First-principles data

1. amorphous Al₂SiO₅ with one added Mo atom, defect charge +3, energetically preferred site of each cell, arithmetic mean over cells: r²SCAN (remark: this method missed its lab check; a learned potential made the glass) first-neighbour distance of the Mo atom 2.01 Å
2. cubic silicon in No. 227, Mo interstitial at the perfect screw (0°) dislocation, Burgers vector 1/2⟨110⟩, line along ⟨110⟩, core structure: glide set, reconstructed with a double period, one defect per 15.4 Å of line: r²SCAN distance between Mo and its closest neighboring atom at the core, charge 0 2.39 Å, Löwdin Q(Mo), core site, charge state 0 0.24 e, distance of the lowest-energy site from the dislocation core centre, charge state 0 1.9 Å, excess Voronoi volume of its most stable site in the clean dislocation core, for charge state 0 1.9 %